Task: estimate the rev-vdW-DF2 result for the reaction Mo(CH2CHCH2)Cp(CO)2(g) + 3 CH3OH(g) → Mo(s) + 8/3 CH3CHCH2(g) + 3 HCHO(g) + 2 CO(g) (remark: this method missed its lab check, putting depositions too far uphill).
Answer: ΔE_rxn (electronic) 4.05 eV, Gibbs reaction energy at 200 °C, all gases at 1 bar each 0.70 eV, Gibbs reaction energy at 300 °C, all gases at 1 bar each 0.10 eV and Gibbs reaction energy at 400 °C, all gases at 1 bar each -0.50 eV

Task: estimate the r2SCAN+rVV10//rev-vdW-DF2 result for the reaction Co(CH2CHCH2)(CO)3(g) + Si2H6(g) → CoSi2(s) + CH3CHCH2(g) + 3 CO(g) + 5/2 H2(g) (remark: this method missed its lab check, putting depositions too far uphill).
Answer: ΔE_rxn (electronic) 0.21 eV, Gibbs reaction energy at 200 °C, all gases at 1 bar each -2.67 eV, Gibbs reaction energy at 300 °C, all gases at 1 bar each -3.23 eV and Gibbs reaction energy at 400 °C, all gases at 1 bar each -3.78 eV

Task: estimate the optB88-vdW//rev-vdW-DF2 result for the reaction Co(acac)3(g) + 15/2 H2(g) → Co(s) + 6 CO(g) + 9 CH4(g) (acac: acetylacetonate) (remark: this method missed its lab check, putting depositions too far uphill).
Answer: ΔE_rxn (electronic) 0.48 eV, Gibbs reaction energy at 200 °C, all gases at 1 bar each -4.69 eV, Gibbs reaction energy at 300 °C, all gases at 1 bar each -5.84 eV and Gibbs reaction energy at 400 °C, all gases at 1 bar each -6.94 eV

Task: estimate the RPBE//rev-vdW-DF2 result for the reaction Ru(CH2CHCH2)2(cod)(g) + 39/2 O2(g) → Ru(s) + 14 CO2(g) + 11 H2O(g) (cod: 1,5-cyclooctadiene) (remark: this method missed its lab check, putting depositions too far uphill).
Answer: ΔE_rxn (electronic) -80.93 eV, Gibbs reaction energy at 200 °C, all gases at 1 bar each -83.60 eV, Gibbs reaction energy at 300 °C, all gases at 1 bar each -84.24 eV and Gibbs reaction energy at 400 °C, all gases at 1 bar each -84.89 eV

Task: estimate the r2SCAN+rVV10//rev-vdW-DF2 result for the reaction Rh(EtCp)(cod)(g) + 30 H2O(g) → Rh(s) + 15 CO2(g) + 81/2 H2(g) (cod: 1,5-cyclooctadiene) (remark: this method missed its lab check, putting depositions too far uphill).
Answer: ΔE_rxn (electronic) 18.01 eV, Gibbs reaction energy at 200 °C, all gases at 1 bar each -1.96 eV, Gibbs reaction energy at 300 °C, all gases at 1 bar each -4.62 eV and Gibbs reaction energy at 400 °C, all gases at 1 bar each -7.39 eV

Task: estimate the rev-vdW-DF2 result for the reaction Ni(PF3)4(g) + SiH2Cl2(g) → NiSi(s) + 4 PF3(g) + 2 HCl(g) (remark: this method missed its lab check, putting depositions too far uphill).
Answer: ΔE_rxn (electronic) 2.29 eV, Gibbs reaction energy at 200 °C, all gases at 1 bar each -0.80 eV, Gibbs reaction energy at 300 °C, all gases at 1 bar each -1.38 eV and Gibbs reaction energy at 400 °C, all gases at 1 bar each -1.95 eV

Q: What does RPBE//rev-vdW-DF2 give for the reaction 3 Rh(acac)3(g) + 4 SiH4(g) → Rh3Si4(s) + 9 CH3CCH(g) + 9 CH2CO(g) + 7/2 H2(g) + 9 H2O(g) (acac: acetylacetonate) (remark: this method missed its lab check, putting depositions too far uphill)?
A: The ΔE_rxn (electronic) is 16.48 eV, the Gibbs reaction energy at 200 °C, all gases at 1 bar each is -3.85 eV, the Gibbs reaction energy at 300 °C, all gases at 1 bar each is -7.74 eV and the Gibbs reaction energy at 400 °C, all gases at 1 bar each is -11.60 eV.

Q: What does r2SCAN+rVV10//rev-vdW-DF2 give for the reaction 3 Al(CH3)3(g) + 1/2 [ScCl3]2(g) → Al3Sc(s) + 3 C2H6(g) + 3 CH3Cl(g) (remark: this method missed its lab check, putting depositions too far uphill)?
A: The ΔE_rxn (electronic) is 2.32 eV, the Gibbs reaction energy at 200 °C, all gases at 1 bar each is 2.17 eV, the Gibbs reaction energy at 300 °C, all gases at 1 bar each is 2.08 eV and the Gibbs reaction energy at 400 °C, all gases at 1 bar each is 2.02 eV.

Q: What does rev-vdW-DF2 give for the reaction 3 Mo(PF3)6(g) + 2 SiHCl3(g) → Mo3Si(s) + SiCl4(g) + 18 PF3(g) + 2 HCl(g) (remark: this method missed its lab check, putting depositions too far uphill)?
A: The ΔE_rxn (electronic) is 9.41 eV, the Gibbs reaction energy at 200 °C, all gases at 1 bar each is -4.31 eV, the Gibbs reaction energy at 300 °C, all gases at 1 bar each is -6.89 eV and the Gibbs reaction energy at 400 °C, all gases at 1 bar each is -9.42 eV.

Q: What does rev-vdW-DF2 give for the reaction 5 CoSi(s) + Co(CO)4(g) → 3 Co2Si(s) + 2 SiO2(s) + 4 C(s) (remark: this method missed its lab check, putting depositions too far uphill)?
A: The ΔE_rxn (electronic) is -10.47 eV, the Gibbs reaction energy at 200 °C, all gases at 1 bar each is -8.65 eV, the Gibbs reaction energy at 300 °C, all gases at 1 bar each is -8.30 eV and the Gibbs reaction energy at 400 °C, all gases at 1 bar each is -7.95 eV.

Task: estimate the RPBE//rev-vdW-DF2 result for the reaction TiCpCl3(g) + 5 AlH3(N(CH3)3)(g) → Al3Ti(s) + AlCp(g) + AlCl3(g) + 5 N(CH3)3(g) + 15/2 H2(g) (remark: this method missed its lab check, putting depositions too far uphill).
Answer: ΔE_rxn (electronic) -0.35 eV, Gibbs reaction energy at 200 °C, all gases at 1 bar each -5.61 eV, Gibbs reaction energy at 300 °C, all gases at 1 bar each -6.62 eV and Gibbs reaction energy at 400 °C, all gases at 1 bar each -7.64 eV

Task: estimate the rev-vdW-DF2 result for the overall reaction RuCl2(CO)3(g) + 8 Al(CH3)3(g) = RuAl6(s) + 2 AlCl(g) + 3 CO(g) + 24 CH3(g) (remark: this method missed its lab check, putting depositions too far uphill).
Answer: ΔE_rxn (electronic) 43.75 eV, Gibbs reaction energy at 200 °C, all gases at 1 bar each 28.82 eV, Gibbs reaction energy at 300 °C, all gases at 1 bar each 26.17 eV and Gibbs reaction energy at 400 °C, all gases at 1 bar each 23.57 eV

Task: estimate the optB88-vdW//rev-vdW-DF2 result for the reaction Ta((CH3)3CN)(N(CH3)2)3(g) + Si2H6(g) → TaSi2(s) + CH3C(CH2)CH3(g) + 2 CH3NCH2(g) + 2 HCN(g) + 13/2 H2(g) (remark: this method missed its lab check, putting depositions too far uphill).
Answer: ΔE_rxn (electronic) 6.68 eV, Gibbs reaction energy at 200 °C, all gases at 1 bar each -0.58 eV, Gibbs reaction energy at 300 °C, all gases at 1 bar each -1.84 eV and Gibbs reaction energy at 400 °C, all gases at 1 bar each -3.11 eV

Task: estimate the rev-vdW-DF2 result for the reaction 4 CoAl(s) + Co(Me-amd)2(g) → 4 AlN(s) + 5 Co(s) + 7/2 C(s) + 9/2 CH4(g) (Me-amd: N,N'-dimethylacetamidinate) (remark: this method missed its lab check, putting depositions too far uphill).
Answer: ΔE_rxn (electronic) -11.40 eV, Gibbs reaction energy at 200 °C, all gases at 1 bar each -13.18 eV, Gibbs reaction energy at 300 °C, all gases at 1 bar each -13.47 eV and Gibbs reaction energy at 400 °C, all gases at 1 bar each -13.74 eV

Q: What does r2SCAN+rVV10//rev-vdW-DF2 give for the reaction IrCl(CO)3(g) + 1/4 [AlH(CH3)2]2(g) → Ir(s) + 1/2 Al(CH3)Cl2(g) + 3 CO(g) + 1/2 CH4(g) (remark: this method missed its lab check, putting depositions too far uphill)?
A: The ΔE_rxn (electronic) is 0.71 eV, the Gibbs reaction energy at 200 °C, all gases at 1 bar each is -1.18 eV, the Gibbs reaction energy at 300 °C, all gases at 1 bar each is -1.55 eV and the Gibbs reaction energy at 400 °C, all gases at 1 bar each is -1.91 eV.

Q: What does RPBE//rev-vdW-DF2 give for the reaction Ir(CH2CHCH2)3(g) + AlCl3(g) + 3 H2(g) → IrAl(s) + 9/2 C2H4(g) + 3 HCl(g) (remark: this method missed its lab check, putting depositions too far uphill)?
A: The ΔE_rxn (electronic) is 0.21 eV, the Gibbs reaction energy at 200 °C, all gases at 1 bar each is -1.85 eV, the Gibbs reaction energy at 300 °C, all gases at 1 bar each is -2.30 eV and the Gibbs reaction energy at 400 °C, all gases at 1 bar each is -2.73 eV.

Q: What does optB88-vdW//rev-vdW-DF2 give for the reaction RhH(PF3)4(g) + SiH3N(CH3)2(g) → RhSi(s) + 4 PF3(g) + CH3NCH2(g) + 5/2 H2(g) (remark: this method missed its lab check, putting depositions too far uphill)?
A: The ΔE_rxn (electronic) is 1.69 eV, the Gibbs reaction energy at 200 °C, all gases at 1 bar each is -2.49 eV, the Gibbs reaction energy at 300 °C, all gases at 1 bar each is -3.25 eV and the Gibbs reaction energy at 400 °C, all gases at 1 bar each is -4.01 eV.

Task: estimate the optB88-vdW//rev-vdW-DF2 result for the reaction Ti(N(CH3)2)4(g) + 2 SiHCl3(g) → TiSi2(s) + 4 CH3NCH2(g) + 6 HCl(g) (remark: this method missed its lab check, putting depositions too far uphill).
Answer: ΔE_rxn (electronic) 10.04 eV, Gibbs reaction energy at 200 °C, all gases at 1 bar each 4.66 eV, Gibbs reaction energy at 300 °C, all gases at 1 bar each 3.68 eV and Gibbs reaction energy at 400 °C, all gases at 1 bar each 2.70 eV

Task: estimate the r2SCAN+rVV10//rev-vdW-DF2 result for the reaction Ni(tmeda)Cl2(g) + Si3H8(g) → NiSi2(s) + tmeda(g) + SiCl2(g) + 4 H2(g) (tmeda: tetramethylethylenediamine) (remark: this method missed its lab check, putting depositions too far uphill).
Answer: ΔE_rxn (electronic) -0.12 eV, Gibbs reaction energy at 200 °C, all gases at 1 bar each -2.73 eV, Gibbs reaction energy at 300 °C, all gases at 1 bar each -3.20 eV and Gibbs reaction energy at 400 °C, all gases at 1 bar each -3.68 eV

Task: estimate the optB88-vdW//rev-vdW-DF2 result for the reaction Ni(CH2CHCH2)2(g) → Ni(s) + CH3CHCH2(g) + CH2CCH2(g) (remark: this method missed its lab check, putting depositions too far uphill).
Answer: ΔE_rxn (electronic) 0.18 eV, Gibbs reaction energy at 200 °C, all gases at 1 bar each -0.73 eV, Gibbs reaction energy at 300 °C, all gases at 1 bar each -0.91 eV and Gibbs reaction energy at 400 °C, all gases at 1 bar each -1.08 eV

Q: What does r2SCAN+rVV10//rev-vdW-DF2 give for the reaction 1/2 [Al(N(CH3)2)3]2(g) + RhCp(CO)2(g) → RhAl(s) + CpH(g) + 3 CH3NCH2(g) + 2 CO(g) + H2(g) (remark: this method missed its lab check, putting depositions too far uphill)?
A: The ΔE_rxn (electronic) is 4.96 eV, the Gibbs reaction energy at 200 °C, all gases at 1 bar each is 0.33 eV, the Gibbs reaction energy at 300 °C, all gases at 1 bar each is -0.50 eV and the Gibbs reaction energy at 400 °C, all gases at 1 bar each is -1.34 eV.

Task: estimate the r2SCAN+rVV10//rev-vdW-DF2 result for the reaction Co(acac)3(g) + 3/2 SiH3Cl(g) → CoSi(s) + 9/4 CH3CHCHC(CH3)O(g) + 1/2 SiHCl3(g) + 15/4 CO(g) + 7/2 H2(g) (acac: acetylacetonate) (remark: this method missed its lab check, putting depositions too far uphill).
Answer: ΔE_rxn (electronic) 6.23 eV, Gibbs reaction energy at 200 °C, all gases at 1 bar each -0.03 eV, Gibbs reaction energy at 300 °C, all gases at 1 bar each -1.17 eV and Gibbs reaction energy at 400 °C, all gases at 1 bar each -2.30 eV

Task: estimate the rev-vdW-DF2 result for the reaction Nb(CH3)3Cl2(g) + 3 SiH3CH3(g) → NbSi2(s) + SiCl2(g) + 3/2 H2(g) + 6 CH4(g) (remark: this method missed its lab check, putting depositions too far uphill).
Answer: ΔE_rxn (electronic) -4.23 eV, Gibbs reaction energy at 200 °C, all gases at 1 bar each -6.14 eV, Gibbs reaction energy at 300 °C, all gases at 1 bar each -6.58 eV and Gibbs reaction energy at 400 °C, all gases at 1 bar each -7.01 eV

Q: What does optB88-vdW//rev-vdW-DF2 give for the reaction 2 RuCp2(g) + 3 SiH3N(CH3)2(g) → Ru2Si3(s) + 3 CH3NCH2(g) + 10 C2H2(g) + 6 H2(g) (remark: this method missed its lab check, putting depositions too far uphill)?
A: The ΔE_rxn (electronic) is 21.64 eV, the Gibbs reaction energy at 200 °C, all gases at 1 bar each is 9.92 eV, the Gibbs reaction energy at 300 °C, all gases at 1 bar each is 7.80 eV and the Gibbs reaction energy at 400 °C, all gases at 1 bar each is 5.66 eV.

Q: What does rev-vdW-DF2 give for the reaction [Al(N(CH3)2)3]2(g) + Ti(N(CH3)2)2Cl2(g) → TiAl(s) + Al(N(CH3)2)Cl2(g) + 1/2 HN(CH3)2(g) + 13/2 CH3NCH2(g) + 3 H2(g) (remark: this method missed its lab check, putting depositions too far uphill)?
A: The ΔE_rxn (electronic) is 11.68 eV, the Gibbs reaction energy at 200 °C, all gases at 1 bar each is 3.88 eV, the Gibbs reaction energy at 300 °C, all gases at 1 bar each is 2.50 eV and the Gibbs reaction energy at 400 °C, all gases at 1 bar each is 1.11 eV.

Q: What does optB88-vdW//rev-vdW-DF2 give for the formation of solid MoSi2 from Mo(PF3)6(g), 2 SiCl4(g) and 4 H2(g) with release of 6 PF3(g) and 8 HCl(g) (remark: this method missed its lab check, putting depositions too far uphill)?
A: The ΔE_rxn (electronic) is 8.29 eV, the Gibbs reaction energy at 200 °C, all gases at 1 bar each is 2.36 eV, the Gibbs reaction energy at 300 °C, all gases at 1 bar each is 1.21 eV and the Gibbs reaction energy at 400 °C, all gases at 1 bar each is 0.08 eV.

Task: estimate the r2SCAN+rVV10//rev-vdW-DF2 result for the overall reaction W(CH3)6(g) + 2 SiH3N(CH3)2(g) = WSi2(s) + 2 CH3NCH2(g) + 4 H2(g) + 6 CH3(g) (remark: this method missed its lab check, putting depositions too far uphill).
Answer: ΔE_rxn (electronic) 8.49 eV, Gibbs reaction energy at 200 °C, all gases at 1 bar each 1.49 eV, Gibbs reaction energy at 300 °C, all gases at 1 bar each 0.25 eV and Gibbs reaction energy at 400 °C, all gases at 1 bar each -0.99 eV

Q: What does r2SCAN+rVV10//rev-vdW-DF2 give for the reaction 1/2 [Ta(CH3O)5]2(g) + 8 AlH3(N(CH3)3)(g) → Al3Ta(s) + 5 AlH2(CH3O)(g) + 8 N(CH3)3(g) + 7 H2(g) (remark: this method missed its lab check, putting depositions too far uphill)?
A: The ΔE_rxn (electronic) is 4.68 eV, the Gibbs reaction energy at 200 °C, all gases at 1 bar each is -3.64 eV, the Gibbs reaction energy at 300 °C, all gases at 1 bar each is -5.22 eV and the Gibbs reaction energy at 400 °C, all gases at 1 bar each is -6.80 eV.

Q: What does optB88-vdW//rev-vdW-DF2 give for the reaction 1/2 Ni2Si(s) + SiH2Cl2(g) → NiSi(s) + 1/2 SiCl4(g) + H2(g) (remark: not checked against measurements)?
A: The ΔE_rxn (electronic) is -0.22 eV, the Gibbs reaction energy at 200 °C, all gases at 1 bar each is -0.40 eV, the Gibbs reaction energy at 300 °C, all gases at 1 bar each is -0.42 eV and the Gibbs reaction energy at 400 °C, all gases at 1 bar each is -0.45 eV.

Task: estimate the RPBE//rev-vdW-DF2 result for the reaction Pt(CH3)3Cp(g) + SiH2I2(g) → PtSi(s) + CpH(g) + 3/2 C2H4(g) + H2(g) + 2 HI(g) (remark: this method missed its lab check, putting depositions too far uphill).
Answer: ΔE_rxn (electronic) -0.01 eV, Gibbs reaction energy at 200 °C, all gases at 1 bar each -2.43 eV, Gibbs reaction energy at 300 °C, all gases at 1 bar each -2.86 eV and Gibbs reaction energy at 400 °C, all gases at 1 bar each -3.29 eV

Q: What does RPBE//rev-vdW-DF2 give for the reaction Ru(Me-amd)2(CO)2(g) + 1/2 Si2H6(g) → RuSi(s) + 2 CH3NCCH2(g) + 2 HCN(g) + 2 CO(g) + 9/2 H2(g) (Me-amd: N,N'-dimethylacetamidinate) (remark: this method missed its lab check, putting depositions too far uphill)?
A: The ΔE_rxn (electronic) is 6.07 eV, the Gibbs reaction energy at 200 °C, all gases at 1 bar each is -1.07 eV, the Gibbs reaction energy at 300 °C, all gases at 1 bar each is -2.32 eV and the Gibbs reaction energy at 400 °C, all gases at 1 bar each is -3.58 eV.

Q: What does rev-vdW-DF2 give for the reaction 4 Al(C2H5)3(g) + TiCl4(g) → Ti(s) + 4 Al(C2H5)2Cl(g) + 4 C2H4(g) + 2 H2(g) (remark: this method missed its lab check, putting depositions too far uphill)?
A: The ΔE_rxn (electronic) is 3.51 eV, the Gibbs reaction energy at 200 °C, all gases at 1 bar each is -0.30 eV, the Gibbs reaction energy at 300 °C, all gases at 1 bar each is -0.99 eV and the Gibbs reaction energy at 400 °C, all gases at 1 bar each is -1.66 eV.